Calculated properties

Within rev-vdW-DF2 with spin-orbit coupling, a rhombohedral-stacked MoSe2 bilayer in the AbA BcB configuration (-1% equibiaxial strain, bottom-up stacking notation, uppercase anions) (remark: not checked against measurements) is found to have a VB1–VB2 splitting at K of 56 meV and an interlayer electrostatic potential difference (top minus bottom, averaged over each layer's atoms) of -47.9 mV.
Within HSE06 on r²SCAN+rVV10 geometries, a rhombohedral-stacked WS2 bilayer in the AbA BcB configuration (+4% equibiaxial strain, bottom-up stacking notation, uppercase anions) (remark: not checked against measurements) is found to have a VB1–VB2 splitting at K of 65 meV and an interlayer electrostatic potential difference (top minus bottom, averaged over each layer's atoms) of -59.1 mV.
Within HSE06 on r²SCAN+rVV10 geometries, a rhombohedral-stacked MoS2 bilayer in the AbA BcB configuration (-1% equibiaxial strain, bottom-up stacking notation, uppercase anions) (remark: not checked against measurements) is found to have a VB1–VB2 splitting at K of 51 meV and an interlayer electrostatic potential difference (top minus bottom, averaged over each layer's atoms) of -45.8 mV.